Simulation summary

Calculations on Lu<sub>2</sub>Co(SO<sub>4</sub>)<sub>2</sub>(TeO<sub>3</sub>)<sub>2</sub> in P-1, no. 2 with r2SCAN+U yield a V/N of 14.2 Å^3/atom.
Calculations on Ni<sub>2</sub>Pd<sub>13</sub> in P-1, no. 2 with r2SCAN meta-GGA yield a V/N of 14.5 Å^3/atom.
Calculations on a (201) slab of Ti<sub>2</sub>ReGa<sub>5</sub> in P4/mmm, no. 123 with r2SCAN meta-GGA yield a surface energy σ of 1.21 J/m^2.
With r2SCAN meta-GGA, we obtain for a (130) slab of ScHf<sub>6</sub>TaGe<sub>16</sub> in C2, no. 5 a r2SCAN molecular adsorption energy of H<sub>2</sub> of -0.56 eV.
With r2SCAN+U, we obtain for CoVO<sub>4</sub> in Cmcm, no. 63 (element: O) a surface oxygen vacancy formation energy of 0.30 eV.
With r2SCAN meta-GGA, we obtain for Ni<sub>2</sub>GaSi<sub>3</sub> in Pn-3m, no. 224 a formation energy per atom of -0.37 eV per atom.
Calculations on a (100) slab of Nb<sub>6</sub>AgBi in Pm-3, no. 200 with r2SCAN meta-GGA (remark: on the Nb side of (100), with the saddle 0.63 eV below the gas) yield a DFT-r2SCAN reaction barrier for H<sub>2</sub>O dissociation starting from the free molecule and clean surface of 0.00 eV.
With r2SCAN meta-GGA, we obtain for Li<sub>3</sub>Fe<sub>13</sub>Co<sub>32</sub>Sn<sub>14</sub>P<sub>2</sub> in P-4m2, no. 115 a mass per unit volume of 8.81 g/cm^3, a decomposition energy (negative if stable) of 76 meV/atom, an energy of cohesion of 4.29 eV per atom and a density of states at the Fermi level of 0.18 per eV per atom.
With r2SCAN meta-GGA, we obtain for Sc<sub>2</sub>HfFe<sub>5</sub>Co in P-3m1, no. 164 a mass per unit volume of 7.74 g/cm^3, a decomposition energy (negative if stable) of 3 meV/atom and an energy of cohesion of 4.97 eV per atom.
Calculations on CoNi<sub>5</sub>Cu<sub>5</sub>ZnH<sub>6</sub> in Pmmm, no. 47 with HSE06 hybrid DFT yield a calculated energy gap of 0.00 eV.
Calculations on V<sub>3</sub>Ni<sub>9</sub>Cu<sub>2</sub>Zn<sub>2</sub> in P2<sub>1</sub>/m, no. 11 with r2SCAN meta-GGA yield a V/N of 11.2 Å^3/atom.
Calculations on Co<sub>2</sub>Cr<sub>3</sub>O<sub>12</sub> in P2<sub>1</sub>3, no. 198 with r2SCAN meta-GGA yield a shear modulus of 52 GPa and a Young's modulus of 130 GPa.
With r2SCAN+rVV10, we obtain for a (011) slab of NbPS in Immm, no. 71 a work function φ of 5.35 eV.
With r2SCAN+rVV10, we obtain for AgCd<sub>2</sub>GaTe<sub>4</sub> in I-42m, no. 121 a formation energy per atom of -0.40 eV per atom.
With HSE06 hybrid DFT, we obtain for Tl<sub>2</sub>TiO<sub>3</sub> in Pnma, no. 62 a net spin moment of 0.00 μB/atom.
With r2SCAN meta-GGA, we obtain for Fe<sub>6</sub>Ga<sub>5</sub> in C2/m, no. 12 a shear modulus of 67 GPa and a Young's modulus of 172 GPa.
Calculations on Ca<sub>7</sub>Mn<sub>8</sub>Si<sub>17</sub>O<sub>48</sub> in P1, no. 1 with r2SCAN+U yield a maximum on-site magnetic moment of 4.22 μ_B, a net magnetization of 0.00 T and a magnetic energy difference ΔE = E<sub>other</sub> − E<sub>FM</sub> (lowest-energy other order) of -11 meV per magnetic atom.
Calculations on BaTaF₆ in R3̄ with r2SCAN meta-GGA yield a formation energy per atom of -3.66 eV per atom.
With r2SCAN meta-GGA, we obtain for Y<sub>2</sub>Ni<sub>4</sub>Ga<sub>3</sub> in Cmce, no. 64 a formation energy per atom of -0.55 eV per atom.
Calculations on Ta<sub>3</sub>GaSi<sub>5</sub> in C2, no. 5 with r2SCAN meta-GGA yield a bulk modulus K of 189 GPa.
Calculations on Fe3Rh4Al in Im-3m with r2SCAN meta-GGA yield a maximum on-site magnetic moment of 3.42 μ_B, a net magnetization of 1.45 T, a magnitude of the spin polarization at the Fermi level of 72 % and a magnetic energy difference ΔE = E<sub>other</sub> − E<sub>FM</sub> (lowest-energy other order) of 14.6 meV per magnetic atom.
Calculations on Rb<sub>15</sub>Ag<sub>8</sub>Tb<sub>8</sub>CuCl<sub>48</sub> in R3m, no. 160 with r2SCAN meta-GGA (remark: 4f moments left out) yield a net spin moment of 0.00 μB/atom.
With r2SCAN+rVV10, we obtain for CsScO<sub>2</sub> in P4/nmm, no. 129 a shear modulus of 28 GPa and a Young's modulus of 71 GPa.
With HSE06 hybrid DFT, we obtain for LaLu(BO<sub>3</sub>)<sub>2</sub> in P-1, no. 2 a calculated energy gap of 6.98 eV.